Calculated properties

Co in Fm-3m, (001) surface, 8.7 Å film; DFT (PBEsol); work function: 4.79 eV [measured: Co (fcc, Fm-3m): work function 5 eV]
hcp Ru in P63/mmc, (10-10) surface, 11.6 Å film; optB88-vdW; work function: 5.16 eV [measured: work function 4.6 eV (single crystal, (10-10) face, recommended from several methods)]
CoFe(101̄0) surface in R3̄m, 3.6 Å film; DFT (PBE); work function: 4.18 eV
Au₂InSb(100) surface in P2₁/m, 11.2 Å film; r²SCAN+SOC; work function: 4.56 eV